ordered Cd0.25Zn0.75S0.75Se0.25 in R3m by DFT-PBEsol → cell volume per atom 21.3 Å³ per atom